First-principles data

We ran r2SCAN+rVV10 on a surface Ir atom (bonded to 9 Ir, and to 2 C of the adsorbate; 0.2 Å above the adsorbate-free surface's top heavy atom; one of 2 alike) beside the adsorbed product of the step RuCp2 → Ru(C5H5)* + C5H5* on adsorbate-free Ir(111) (coverage 0.98 × 10¹⁴ cm⁻²) (remark: the product may have lower forms) and found that its shortest bond length Ir-Ir is 2.64 Å, its longest bond length Ir-Ir is 2.83 Å, its shortest bond length Ir-C (to the adsorbate) is 2.18 Å and its longest bond length Ir-C (to the adsorbate) is 2.21 Å. We ran RPBE//rev-vdW-DF2 on the CH₃C(C)O/Co(0001) adsorption system (remark: the same calculation in rev-vdW-DF2 missed its lab check) and found that its formation energy (against CH4(g), H2O(g) and H2(g)) is 4.59 eV. When the reaction O-H* + HfCl4 → O-HfCl3* + HCl at a full inhibitor layer of bis(dimethylamino)dimethylsilane (bound by SiMe2(NMe2)2 + H* → SiC4H12N* + C2H7N; 1.7 per nm²), less one molecule per cell, on amorphous HfO₂ with 6.7 OH per 100 Å² of surface (supercell area of 1.19 nm²) is calculated with HSE06-D3(BJ)//r2SCAN+rVV10 (remark: not checked against measurements; from a constrained structure, not a true saddle; one patch of a glass that a learned potential made; the true top may be higher), the transition-state energy (relative to the separated reactants) is -1.58 eV, the activation barrier (from the adsorbed state) is 0.88 eV and the shift of the transition-state energy by the inhibitor (inhibited less uninhibited surface, each at its best site) is 0.18 eV. When a N_Ga center in wurtzite gallium(III) nitride (P6₃mc) (spin magnetic moments of 0 and 1 μB in charge states 0 and -1, respectively, metastable in charge state 0) is calculated with HSE06 + one-dimensional multiphonon theory (remark: other routes probably dominate; depends on where the coupling is taken; such values missed their lab check badly, and real capture can be far faster), the direct multiphonon capture cross-section at 300 K (hole capture at charge -1) is 2e-20 cm², the direct multiphonon capture cross-section at 150 K (hole capture at charge -1) is 1.1e-20 cm², the direct multiphonon capture cross-section at 450 K (hole capture at charge -1) is 5.8e-20 cm², the direct multiphonon capture coefficient at 300 K (hole capture at charge -1) is 2e-13 cm³/s and the activation energy of the capture cross-section near 300 K (hole capture at charge -1) is 0.05 eV. When the reaction Hf(NMe2)4 → C8H23HfN4* + H* (by C-H scission; Hf(NMe2)4 = tetrakis(dimethylamido)hafnium) at a full inhibitor layer of pivalic acid (bound by tBuCOOH → C5H9O2* + ½ H2; 3.8 per nm²) on clean ruthenium (0001) surface (supercell area of 1.57 nm²) is calculated with rev-vdW-DF2//r2SCAN+rVV10 (remark: not checked against measurements), the transition-state energy (relative to the separated reactants) is 1.11 eV, the activation barrier (from the adsorbed state) is 1.69 eV, the shift of the transition-state energy by the inhibitor (inhibited less uninhibited surface, each at its best site) is 3.95 eV and the reaction energy (from the separated reactants to the adsorbed products) is 0.54 eV. We ran r2SCAN+rVV10 on 1T-HfS₂ monolayer, free-standing, with one top-side S point vacancy and one V atom (remark: not checked against measurements; assumes that the spin changes freely) and found that its barrier to pass through the sheet from where it lands (from above) is 1.94 eV and its barrier to pass through the sheet from where it lands (from below) is 2.22 eV. We ran optB88-vdW//rev-vdW-DF2 on Rh(211) slab carrying adsorbed Rh(cyclo[C(CHCH₃)CHCHCHCH]) (remark: the same calculation in rev-vdW-DF2 missed its lab check) and found that its formation energy (against Rh(s), CH4(g) and H2(g)) is 4.96 eV. We ran ωB97M-V//ωB97X-D3(BJ) on the gas-phase abstraction Ru(chd)(CO)3 + CH3 → Ru(cyclo[CH2CHCHCHCHCH])(CO)3 + CH4 (chd: 1,3-cyclohexadiene) (remark: this method missed its lab check on transition metals' reaction enthalpies) and found that its reaction enthalpy at 298 K is -73.7 kJ/mol, its Gibbs energy of reaction at 100 °C and 1 bar is -78.2 kJ/mol, its Gibbs energy of reaction at 200 °C and 1 bar is -79.2 kJ/mol, its Gibbs energy of reaction at 300 °C and 1 bar is -80.0 kJ/mol and its Gibbs energy of reaction at 400 °C and 1 bar is -80.8 kJ/mol. When a Zn atom (neighbours O at 1.89, 1.89 and 1.93 Å; H at 1.86 Å; nearest metal Zn at 2.86 Å; 1.86 Å from the defect) at interstitial H (charge 0; as H on metal; nearest metals Zn at 1.7 Å, Zn at 1.9 Å, Zn at 2.7 Å, In at 2.8 Å and Zn at 2.8 Å) in amorphous In-Ga-Zn oxide (In:Ga:Zn = 1:3:2) is calculated with DFT (r2SCAN) (remark: a learned potential made the glass; the isotropic part lacks core polarization; this form is never the stable one in HSE06), the isotropic ⁶⁷Zn hyperfine coupling is -37.4 MHz, the principal ⁶⁷Zn hyperfine value (smallest in size) is -27.3 MHz, the principal ⁶⁷Zn hyperfine value (middle in size) is -37.0 MHz and the principal ⁶⁷Zn hyperfine value (largest in size) is -47.8 MHz. When the gas-phase reaction TaF4Br → TaF3Br + F is calculated with a collision-limit estimate on PBE0-D3(BJ) (remark: not checked against measurements), the log10 of an upper bound on the high-pressure rate constant in s⁻¹ (200 °C) is -43.1, the log10 of an upper bound on the high-pressure rate constant in s⁻¹ (300 °C) is -32.5 and the log10 of an upper bound on the high-pressure rate constant in s⁻¹ (400 °C) is -25.0. We ran DFT (r2SCAN) on Ge/Ti co-substituted ZrO₂ (monoclinic, P21/c) with cation fractions of 3.12% and 3.12%, respectively (stress-free, Zr₃₀GeTiO₆₄ SQS supercell, one configuration) (remark: not checked against measurements) and found that its mean optical permittivity is 4.88. When gaseous Pt(CO)3 (name: tricarbonylplatinum) is calculated with ωB97M-V//ωB97X-D3(BJ) (remark: not checked against measurements), the vertical ionization energy is 9.28 eV, the vertical electron affinity is 0.96 eV, the adiabatic electron affinity is 1.12 eV and the anion vertical detachment energy is 1.25 eV. When free-standing ML h-BN containing the C_B–H adatom complex is calculated with rev-vdW-DF2 (remark: the same atoms are lower as another defect; such values missed their lab check), the transition level above valence band (+2/0) is -1.16 eV and the transition level relative to the vacuum level (+2/0) is -7.13 eV. When a Zn atom (neighbours O at 1.93, 1.99, 2.05 and 2.08 Å; nearest metal Ga at 2.88 Å; 2.45 Å from the defect) at interstitial H (charge +1; as a hydroxyl; nearest metals Ga at 2.4 Å, Ga at 2.4 Å, Zn at 2.4 Å, Ga at 2.7 Å and Zn at 2.8 Å) in amorphous In-Ga-Zn oxide (In:Ga:Zn = 1:2:1) is calculated with HSE06 ΔSCF on r2SCAN geometries (remark: not checked against measurements; a learned potential made the glass; without the cell's charged background, about 0.2 eV higher per unit of positive charge), the core-level Zn 2p binding-energy shift (relative to its element's mean in the defect-free film) is 0.27 eV. We ran scalar-relativistic ωB97M-V on the aluminum–selenium neutral-atom pair in isolation (energies in the center-of-mass system, classical scattering by the repulsive branch of the lowest state identified) (remark: not checked against measurements; the basis may hold a barely bound electron too tightly) and found that its momentum-transfer cross section (at 1000 eV) is 0.952 Å² and its momentum-transfer cross section (at 3000 eV) is 0.436 Å². When an additional O atom in a-Ta₃₆Si₁₄N₅₀ (in one cell, at the most stable site, with nearby atoms Ta 2.10, Ta 2.12, Ta 2.13, N 2.36, Ta 2.42 Å away, without zero-point energy) is calculated with PBEsol on rescaled r2SCAN geometries (remark: not checked against measurements; the glass itself settled at a site, which makes this unsure; a cell of the glass isn't fully settled; a learned potential made the glass), the solution energy at the most stable site (per atom, from triplet O2 gas) is -3.90 eV. When polar orthorhombic (Pca21) Hf₀.₅Zr₀.₅O₂ with La on 6.25% of the cation sites and compensating vacancies on 1.56% of the O sites (coherent with the (001) plane of the polar phase at 0% biaxial strain, in its own most stable orientation, one SQS supercell (Hf₁₅Zr₁₅La₂O₆₃)) is calculated with r2SCAN+rVV10, the effective coordination number of La is 6.5, the mean bond length of La is 2.393 Å, the effective coordination number of Hf is 6.7, the mean bond length of Hf is 2.133 Å, the effective coordination number of Zr is 6.5 and the mean bond length of Zr is 2.141 Å. When SrAg (Pnma) (r2SCAN-relaxed structure, b < c < a) is calculated with DFT (PBEsol), the ballistic conductance per area (across the (111) plane) is 0.349 ×10¹⁵ S/m². We ran B2GP-PLYP-D3(BJ)//ωB97X-D3(BJ) on gaseous TiMe4 (name: tetramethyltitanium) (remark: not checked against measurements; an electronic state is unsure) and found that its vertical ionization energy is 9.46 eV. When a Zn atom (bonded to 5 O; 3.70 Å from the defect) at an O vacancy (charge +2; the missing O was bonded to 1 In, 1 Ga and 2 Zn; nearest metals In at 2.2 Å, Zn at 2.6 Å, Zn at 2.8 Å, Ga at 2.9 Å and Zn at 3.0 Å) in amorphous mixed oxide of indium, gallium and zinc in the atomic proportions 5:1:6 is calculated with DFT (r2SCAN) (remark: not checked against measurements; a learned potential made the glass; the structure isn't a minimum in HSE06; without the cell's charged background, about 0.2 eV higher per unit of positive charge; with the core hole its sign may differ), the initial-state Zn 1s binding-energy shift (relative to its element's mean in the defect-free film) is 0.14 eV and the initial-state Zn 1s binding-energy shift (relative to the same atom without the defect) is 0.18 eV. We ran PBEsol ΔSCF on r2SCAN+rVV10 geometries on a surface Ti atom (bonded to 9 Si, and to N of the adsorbate; 2.1 Å below the adsorbate-free surface's top heavy atom) beside reacted NF3 (split into N (on Si and Ti), F (on Si) and 2 × F (on Ti)) on pristine (001) facet of C54-type TiSi₂ (coverage 0.64 × 10¹⁴ cm⁻²) (remark: its lab check passed, but had no case like this; the thin slab distorts; the surface is metastable, as it has a lower form; its calibration, in a metal, may not carry over; other products may be lower) and found that its core-level Ti 2p3/2 binding energy (from the Fermi level, calibrated to one measured line) is 453.65 eV. We ran HSE06-D3(BJ)//r2SCAN+rVV10 on the reaction O-WF5* + H → O-WF4* + HF (ligand's removal by a hydrogen atom; following O-H* + WF6 → O-WF5* + HF; the grafted W is bonded to one O of the surface) on α-cristobalite SiO₂(101) at a hydroxyl coverage of 4.9 nm⁻² (one OH per silanol Si) (simulation cell of area 1.63 nm²) (remark: not checked against measurements) and found that its activation barrier (from the adsorbed state) is 0.49 eV, its transition-state energy (relative to the separated reactants) is 0.48 eV and its reverse barrier (from the adsorbed products) is 1.82 eV. We ran rev-vdW-DF2 on an adlayer of NH₂ on the Si termination of TaSi₂(101̄2) (A = 1.53 nm²) (remark: the surface itself rearranges) and found that its work function (11.8 per nm²) is 2.23 eV, its mean Bader charge per adsorbate (11.8 per nm²) is -0.76 e, its work function (15.7 per nm²) is 2.12 eV and its mean Bader charge per adsorbate (15.7 per nm²) is -0.78 e. When Mg4 cluster on H-terminated Si(111) (one H per top Si atom) (most stable configuration found, no reaction with the surface) is calculated with rev-vdW-DF2 (remark: the same calculation in r2SCAN+rVV10 missed its lab check; a larger cell may hold a lower, longer shape; rests on an intact structure that is metastable against reacting with the surface), the binding energy per atom against isolated adatoms (positive if bound) is 0.22 eV, the energy to detach one atom as an isolated adatom is 0.41 eV, the energy per atom relative to the bulk metal is 1.01 eV, the binding energy per atom against free atoms (positive if bound) is 0.37 eV and the energy to split into adsorbed clusters of 2 and 2 atoms is 0.68 eV. We ran PBE0-D3(BJ)/SMD//B3LYP-D4 on the aqueous cleavage of the Ge-O bond of Ge(GeH3)3-OH (a cluster model of germanium) by H3PO4 (3 further explicit waters, etchant at 1 mol/L, an alternative to the lowest path found, direct path with no adduct) (remark: this method missed its lab check; rough, as a constrained structure stands in for a saddle) and found that its Gibbs energy barrier at 25 °C (largest rise from the reactants or any minimum reached first) is 61.8 kJ/mol. We ran transition-state theory with Eckart tunneling on r2SCAN-D4//ωB97X-D3(BJ) on the abstraction VOCl₃(g) + H(g) → VOCl₂(g) + HCl(g) (remark: not checked against measurements; a lower saddle may exist) and found that its log10 of the rate constant in cm³ molecule⁻¹ s⁻¹ (100 °C, high-pressure limit) is -9.5, its log10 of the rate constant in cm³ molecule⁻¹ s⁻¹ (200 °C, high-pressure limit) is -9.5, its log10 of the rate constant in cm³ molecule⁻¹ s⁻¹ (300 °C, high-pressure limit) is -9.5 and its log10 of the rate constant in cm³ molecule⁻¹ s⁻¹ (400 °C, high-pressure limit) is -9.4. When the (111) intrinsic stacking fault in a zinc-blende GaAs₀.₅P₀.₅ random alloy (no solute enrichment or depletion) is calculated with PBEsol on r2SCAN geometries (remark: the same calculation in r2SCAN missed its lab check), the fault energy is 40.8 mJ/m². When wurtzite Al0.75Sc0.25N with B on 8.33% of the cation sites ((0001) film at -1% biaxial strain, one quasi-random Al32Sc12B4N48 cell) is calculated with r2SCAN+rVV10, the volume per cation site is 21.83 Å³, the c/a ratio is 1.577, the mean internal parameter u is 0.3811 and the mean in-plane stress (positive if tensile) is -3.3 GPa. We ran rev-vdW-DF2 on an ordered monolayer of the alcohol C18H38O (R-OH → RO* + H*, R = octadecyl, H* on a surface anion) on pristine anatase TiO₂(101) (molecules packed at 2.58 per nm², 1 to a cell) (remark: not checked against measurements; protons moved, so the layer isn't quite the equation's product) and found that its reaction energy per molecule (from the uncoated surface and the gas, negative if favourable) is -2.40 eV and its reaction energy per area (from the uncoated surface and the gas, negative if favourable) is -6.2 eV/nm². When an H atom (neighbours Zn at 1.59 Å (which has 3 O), Zn at 1.88 Å (4 O); nearest O at 2.40 and 2.59 Å) at an O vacancy holding one H (charge -1; as H on metal; the missing O was bonded to 1 In and 3 Zn; nearest metals Zn at 1.5 Å, Zn at 1.7 Å, Zn at 1.8 Å, Zn at 2.6 Å and Zn at 2.9 Å) in amorphous oxide of In and Zn in the atomic ratio 1:3 is calculated with LAK on r2SCAN geometries (remark: such values missed their lab check, which had only other elements; a learned potential made the glass; metals trap two of the electrons, and in HSE06 such forms are almost never as stable as charge +1), the quadrupole coupling C_Q of ²H is 0.081 MHz and the field-gradient asymmetry η is 0.07. We ran B3LYP-D4/C-PCM on the second transition state in the aqueous oxidation of the Si-Si bond of Si(OSiH3)3-SiH3 (a cluster model of silicon under its native oxide) by HO2⁻ (3 further explicit waters, etchant at 1 mol/L, multistep oxidation; at this point: Si-O forms, Si-Si breaks, O-O breaks and H transfer) and found that its Si-Si distance (bond to the leaving group) is 2.461 Å and its magnitude of the imaginary frequency is 464 cm-1. We ran PBE0-D3(BJ) on gaseous TiCp2I2 and found that its shortest Ti-C distance (centre to ligand) is 2.337 Å, its longest Ti-C distance (centre to ligand) is 2.395 Å, its Ti-I distance (centre to ligand) is 2.738 Å, its intrinsic atomic orbital charge on the central Ti is 1.05 e and its Bader charge on the central Ti is 1.73 e.